* Cu2O(100) with 5.6 bridging OH per nm² (a model of copper's native oxide) versus amorphous SiO2 with 4.1 OH per nm², initial uptake of tetrakis(ethylmethylamido)hafnium with no inhibitor, precursor at 10 Pa: transition-state theory on rev-vdW-DF2//r2SCAN+rVV10 (no better than guessing on published processes) (remark: this method missed its lab check on sticking probabilities; first steps on ideal surfaces, not a film's selectivity; one patch of a glass that a learned potential made; the slab has a lower form; this approach missed its lab check on selectivity; uptake on SiO2 may be too high; uptake on oxidised Cu may be too high) log10(rate on oxidised Cu / rate on SiO2) at 150 °C 0.0, log10(rate on oxidised Cu / rate on SiO2) at 250 °C 0.0, log10(rate on oxidised Cu / rate on SiO2) at 350 °C 0.0
* SiH3SiH adsorbed on Si-terminated C49-TiSi2(021) (axes a < c < b): RPBE//rev-vdW-DF2 (remark: the same calculation in rev-vdW-DF2 missed its lab check) formation energy (reference species: SiH4(g), H2(g)) -0.10 eV
* β-trisilicon tetranitride, carbon–germanium defect pair (C_{Si}–Ge_{Si}), charge 0, Cs symmetry, local vibrational mode: the 4th highest of 4, in a phonon gap: r²SCAN (remark: may lie within the host's longitudinal optical band) inclination to the c axis of the motion of the carbon atom in the defect 57 degrees
* bare (001)-oriented monoclinic WO3 surface, ordered monolayer of the phosphonic acid C2H7O3P (R-PO(OH)2 → RPO3H* + H*, R = ethyl, H* on a surface anion), packing density 1.84 molecules/nm², 1 per supercell: r2SCAN+rVV10 on rev-vdW-DF2 geometries (remark: this kind of calculation missed its lab check; such changes were mostly too negative; protons moved, so the layer isn't quite the equation's product) coating-induced vacuum level shift without band bending -1.18 eV
* Si-terminated C11b WSi2(001) with a flat, clean surface, cut with its top layer 1.32 Å above the next (Si) layer, primitive surface cell: LAK + Boltzmann transport (remark: the same calculation in r2SCAN missed its lab check on pure metals) diffuse scattering fraction 1 - p (0 for specular scattering) 0.004, Δρ·d per surface, thick-film limit 0.23 μΩ cm nm, complement of the specularity parameter, 1 - p, before structural relaxation (0 for specular scattering) 0.004, thickness-normalized surface resistivity contribution, Δρ·t per surface, thick film, hypothetical perfectly diffuse surface 57.15 μΩ cm nm
* an isolated pair of neutral Si and Lu atoms, lowest electronic state found, relative to the separate atoms: scalar-relativistic PBE0 (remark: not checked against measurements) two-body interaction energy at 0.25 Å separation 9381.7 eV, two-body interaction energy at 0.3 Å separation 5936.5 eV, two-body interaction energy at 0.35 Å separation 3950.1 eV, two-body interaction energy at 0.4 Å separation 2741.1 eV, two-body interaction energy at 0.45 Å separation 1955.9 eV, two-body interaction energy at 0.5 Å separation 1415.9 eV
* the reaction Ta(N(CH3)2)2(NH2)* + H* → Ta(N(CH3)2)(NH2)* + HN(CH3)2* on N-terminated ε-TaN(10-11): rev-vdW-DF2 (remark: the saddle is only one stage's, and another may be higher; DFT didn't follow the whole path) length of the breaking Ta-N bond in the transition state 2.78 Å, TS N···H distance (bond formation) 1.05 Å, absolute value of the transition-state imaginary frequency, frozen slab 172 cm^-1, Bader charge on the adsorbate in the transition state (net) 0.21 e, ZPE(TS) − ZPE(reactant state) 0.09 eV
* amorphous InGaZnO4 with a surface OH density of 6.9 nm⁻², C atom (bonded to 3 H and N; one of 6 alike) of intact adsorbed SiH(NMe2)3, coverage = 0.86/nm2: r2SCAN ΔSCF on r2SCAN+rVV10 geometries (remark: not checked against measurements; one small patch, and a learned potential made the glass; the surface is metastable, as it has a lower form; at best metastable, as a reacted form is lower) C 1s binding energy shift with respect to C bound to 3 H and one N in gaseous tris(dimethylamino)silane -0.77 eV, initial-state contribution to the C 1s core-level shift relative to C bonded to 3 H and N in gas-phase SiH(NMe2)3 0.23 eV, final-state (screening) part of the C 1s shift (relative to C bonded to 3 H and N in gaseous SiH(NMe2)3) -1.00 eV
* formation of [Cu(C3H3N2)2]⁻ from [Cu(C3H4N2)(OH)] and C3H3N2⁻ in aqueous solution with release of H2O, ligand, in any protonation state: imidazole: r2SCAN-D4/SMD//B3LYP-D4 with 12 explicit outer waters (remark: the same calculation in ωB97M-V/SMD missed its lab check; the method's mean absolute error on like measurements is 1.9 log units) common logarithm of the equilibrium binding constant at 25 °C 3.5
* Si(100)-(2×1), with one H on each dimer atom, band of the antisymmetric C-H stretch of CH3 bonded to C (2 modes per cell) at the reacting site after the step Si-H* + Hf(NEtMe)4 → Si-NEtMe* + HfH(NEtMe)3, 1.2 nm² cell: rev-vdW-DF2 (remark: the product may have lower forms) average bond length for the stretching mode 1.102 Å
* gaseous BI2⁻, singlet, anion of: boron diiodide: ωB97X-D3(BJ) net atomic charge of boron in the Hirshfeld scheme -0.27 e, Hirshfeld (stockholder) charge of each I atom -0.36 e
* YSi (Cmcm), Si on Y's site paired with one Y vacancy: r²SCAN (remark: this method missed its lab check on diffusion in compounds) E_f,eff (300 °C, stoichiometric composition) 4.55 eV
* bare TiN(100), tricarbonyl(2,3-dimethylbutadiene)ruthenium adsorbed on a full inhibitor layer of butanethiol (bound by BuSH → C4H9S* + ½ H2; 5.6 per nm²), less one molecule per cell,, 1.78 nm² cell: r2SCAN+rVV10 (remark: not checked against measurements; its electronic state is in doubt; the reference layer relaxed to a lower form) adsorption energy for molecular (undissociated) adsorption, negative if favorable -0.49 eV
* LuHCl (No. 166), at the r2SCAN equilibrium geometry: GGA-PBEsol (remark: without dispersion, so weakly bound layers or chains may lie too far apart) average Fermi velocity 3.80 ×10⁵ m/s
* NaTl-type LiCd (Fd-3m), r2SCAN structure: r2SCAN + Boltzmann transport with a constant relaxation time (remark: this method missed its lab check on Hall coefficients for a constant mean free path) ordinary low-field Hall coefficient RH at 295 K (negative for electrons) 1.17 ×10⁻¹⁰ m³/C
* gaseous GaFBr2⁻, doublet, anion of: dibromofluorogallium: ωB97X-D3(BJ) mode 1 harmonic frequency (6 modes sorted low to high) 71 cm^-1, mode 2 harmonic frequency (6 modes sorted low to high) 130 cm^-1, mode 3 harmonic frequency (6 modes sorted low to high) 147 cm^-1, mode 4 harmonic frequency (6 modes sorted low to high) 234 cm^-1, mode 5 harmonic frequency (6 modes sorted low to high) 255 cm^-1, mode 6 harmonic frequency (6 modes sorted low to high) 575 cm^-1
* amorphous In-Ga-Zn oxide (In:Ga:Zn = 5:1:6), O atom (bonded to 1 In and 3 Zn; 3.89 Å from the defect) at an O vacancy (charge +2; the missing O was bonded to 2 In and 2 Zn; nearest metals In at 2.5 Å, Zn at 2.6 Å, Zn at 2.6 Å, Zn at 2.6 Å and In at 2.7 Å): LAK on r2SCAN geometries (remark: such values missed their lab check; a learned potential made the glass) ¹⁷O NMR quadrupolar coupling parameter C_Q 2.26 MHz
* isolated Ir adatom at an Sb-alloyed A-type step edge on Ir(111) (Sb in alternate edge sites): RPBE (remark: the same calculation in r2SCAN+rVV10 missed its lab check on metal adatoms; the adatom is metastable, as it's lower once it enters or rearranges the surface; the added element's arrangement is assumed) E_ads(step foot) relative to the gas-phase atom (negative = exothermic) -5.686 eV
* V_O + H near the interface of a-Al2O3 on a-InGaZn4O7, in the amorphous InGaZn4O7, 6.4 Å away from interface 1: HISS (remark: one site in one model; a metastable level in HSE06; the glass itself may hold the carrier; the passivant doesn't stay bonded at the defect; includes a wider rearrangement of the stack; the same calculation in HSE06 missed its lab check) (+3/+2) charge transition level above the a-InGaZn4O7 VBM 2.94 eV
* otherwise H-covered 4H-SiC(000-1) with bilayer steps, reaction C2H2(g) → C2H2* (addition to dangling bonds; one C atom bonds to each site) at an atom of a step's edge and a top atom bonded to it (bare Si and bare C), 2.62 nm² cell: transition-state theory on rev-vdW-DF2//r2SCAN+rVV10 (remark: r2SCAN+rVV10 missed its lab check on barriers) log rate (base 10, s⁻¹ per free site) with the gas at 1 Torr as the initial state, at 1100 °C 3.2, log rate (base 10, s⁻¹ per free site) with the gas at 1 Torr as the initial state, at 1350 °C 3.2, log rate (base 10, s⁻¹ per free site) with the gas at 1 Torr as the initial state, at 1600 °C 3.2
* the gas-phase reaction Al(CH3CH(CH2)CH3)3 → Al(CH3CH(CH2)CH3)2(CH3) + CH3CHCH2: transition-state theory on r2SCAN-D4//PBE0-D3(BJ) with Lindemann falloff (remark: the same calculation in ωB97M-V missed its lab check on main-group rates) log10 k (s⁻¹) at 300 °C in 100 Pa N2 1.4
* Cu (copper) (No. 225), Sb_Cu at the (111) intrinsic stacking fault: r²SCAN (remark: this method missed its lab check) change in fault energy per 1% of sites, estimated for a dilute random solid solution -11.0 mJ/m²
* gaseous HfEtCl3, name: trichloro(ethyl)hafnium: ωB97X-D3(BJ) vibrational zero-point energy 1.838 eV
* W(110) (clean surface), reaction AlMe2(OiPr) → AlC4H10O* + CH3* (AlMe2(OiPr) = isopropoxodimethylaluminium) at a full inhibitor layer of acetylacetone (enol) (bound by Hacac → C5H7O2* + ½ H2; 2.7 per nm²), less one molecule per cell,, 1.48 nm² supercell, gas pressure 10 Pa: transition-state theory on rev-vdW-DF2//r2SCAN+rVV10 (remark: not checked against measurements; from a constrained structure, not a true saddle; with estimated vibrations) log10(k_rev/s⁻¹) at 250 °C 9.9, log10 of forward reaction events per site per second at 250 °C, disregarding the reverse reaction 4.3
* AlN (aluminium nitride) (No. 186), ordered alloy with silicon at a site fraction x = 1/8 on the aluminum sublattice, wurtzite, charge-neutral Al7SiN8 supercell, space group P3m1, (10-10)[-12-10] shear, other stress components relaxed: RPBE true shear stress at a shear strain of 21% 16.0 GPa, true shear stress at a shear strain of 24.5% 16.7 GPa, true shear stress at a shear strain of 28% 16.3 GPa
* neutral hydrolysis of the Si(OH)F-Si backbond in water on an edge of the H-capped Si10 cage model of Si(100), model with 3 extra explicit waters, reacting directly in pure water without forming an adduct: ωB97M-V/SMD//B3LYP-D4 (remark: this method missed its lab check) gas-phase electronic energy component of the Gibbs free energy of activation at 25 °C 76.2 kJ mol⁻¹, implicit solvation contribution to the free energy barrier at 25 °C -50.1 kJ mol⁻¹, vibrational zero-point term in the activation Gibbs energy at T = 25 °C 1.0 kJ mol⁻¹, thermal enthalpy term in the activation free energy at 25 °C -1.5 kJ mol⁻¹, −TΔS‡ at 25 °C 48.0 kJ mol⁻¹
* gas-phase reaction GeMe3(NiPr2) → GeMe3(NHiPr) + propene: ωB97M(2)//PBE0-D3(BJ) (remark: not checked against measurements) HTS − H_reactants at 298 K, single step 264.1 kJ mol⁻¹
* a-Al2O3 (OH coverage 7.2 nm⁻²) after Ru(dmbd)(CO)3(g) → Ru(dmbd)(CO)2(ads) + CO(g), H2 adsorbed, 1.11 nm² supercell, gas pressure 10 Pa: transition-state theory on rev-vdW-DF2//r2SCAN+rVV10 (remark: not checked against measurements; one patch of a glass that a learned potential made; the slab has a lower form) base-10 logarithm of the equilibrium fractional coverage of the intact adsorbate at 250 °C, without reactions -7.2
* HBr on hydroxyl-covered monoclinic HfO2 (-111) with μ1-OH, bridging OH and H2O densities of 2.3, 2.3 and 2.3 nm⁻², respectively, non-dissociative adsorption, θ = 0.76 nm⁻²: RPBE-D3//r2SCAN+rVV10 (remark: not checked against measurements; at best metastable, as a reacted form is lower in r2SCAN+rVV10) E_slab+ads − E_slab − E_ads,free -0.29 eV
* SiH on the mixed cobalt/silicon-terminated CoSi (100) surface: rev-vdW-DF2 Bader net charge Q_ads 0.08 e, change in work function due to adsorption of one adsorbate per 1.17 nm² 0.18 eV, harmonic ν_max of the adsorbate 1578 cm^-1
* CO on dimer-reconstructed diamond(100) (2×1) with a single H on each dimer atom, non-dissociative adsorption, θ = 0.99 nm⁻²: HSE06-D3//r2SCAN+rVV10 (remark: not checked against measurements) E_slab+ads − E_slab − E_ads,free -0.12 eV
* gaseous MnOBr, name: bromooxomanganese: r2SCAN-D4//ωB97X-D3(BJ) (remark: not checked against measurements) vertical ionization potential 9.74 eV, first adiabatic ionization energy (cation relaxes to a rearranged structure) 9.72 eV, VEA 2.61 eV, electron affinity (adiabatic) 2.80 eV, anion VDE 2.88 eV